Computed values

## MoTc (space group Pm-3m)
r²SCAN results
magnetic moment: 0.00 μB per atom

## Sr2PrInTe5 (space group Cmc21), carriers: both
HSE results
mean mass of the heavier carrier in HSE06: 1.112 mₑ

## rhombohedral Y4GeS3 (space group R-3m)
G₀W₀@r²SCAN results
lifetime of electrons at 2 eV by G0W0: 5.9 fs
inelastic mean free path of electrons at 2 eV by G0W0: 3.1 nm
inelastic mean free path of electrons at 5 eV by G0W0: 0.7 nm
lifetime of holes at 2 eV by G0W0: 5.3 fs
inelastic mean free path of holes at 2 eV by G0W0: 1.3 nm

## hexagonal In2Se2S (space group P6_1), temperature: 300
Boltzmann equation in PET-MAD, on a structure that the potential relaxed and DFT didn't results
share of the lattice thermal conductivity that is tunnelling between modes at 300 K by the Boltzmann equation in a learned potential: 9.83 %
share of the heat-carrying phonons' scattering that is by four-phonon collisions at 300 K by the Boltzmann equation in a learned potential: 11.6 %
free path beyond which half of the heat is carried at 300 K by the Boltzmann equation in a learned potential: 54.6 nm
lattice thermal conductivity along a at 300 K by the Boltzmann equation in a learned potential: 1.34 W/(m K)
lattice thermal conductivity along b at 300 K by the Boltzmann equation in a learned potential: 1.34 W/(m K)
lattice thermal conductivity along c at 300 K by the Boltzmann equation in a learned potential: 1.53 W/(m K)

## rhombohedral V6MoMn (space group R-3m)
r²SCAN results
ratio of the second-greatest to the greatest of the three principal plasma energies: 0.93
share of sunlight that a flat surface absorbs: 35 %
transmittance of daylight through a film 10 nm thick: 17 %
plasmonic quality −ε1/ε2 at 633 nm: 0.07
reflectance at 633 nm: 59 %
contrast of the reflectance between polarisations at 633 nm: 1 points

## rhombohedral Ti5C4O(0001) (space group R-3m)
r²SCAN results
surface energy: 1.38 J/m²

## CdAlSbTe (space group R3m)
r²SCAN+rVV10 results
lattice thermal conductivity in its best direction at 300 K by the Boltzmann equation in r2SCAN: 9.11 W/(m K)

## MgP2 (space group I4122)
r²SCAN results
shear modulus: 25 GPa
Young's modulus: 63 GPa

## K2P2S6 (space group Immm), (121) surface
r²SCAN+rVV10 results
surface energy: 0.20 J/m²

## tetragonal MnNi4 (space group I4/m)
r²SCAN results
magnetic moment: 1.30 μB per atom
observed: Ni0.8Mn0.2 (alloy): saturation moment per atom = 0.43 μB (96 K, at elevated temperature, not extrapolated to 0 K, magnetization)

## CsCu3TiSe4 (space group P21/m)
r²SCAN results
electronic permittivity by r2SCAN: 6.45

## tetragonal ZnBeTe2 (space group I-42d)
r²SCAN+rVV10 results
formation energy: -0.49 eV per atom